DFT results

- Pt2NiAl (I4/mmm): DFT-r2SCAN total magnetic moment per atom 0.00 μB/atom
- ArTl2BaO2 (R-3m): DFT-HSE06 calculated min. direct gap 2.91 eV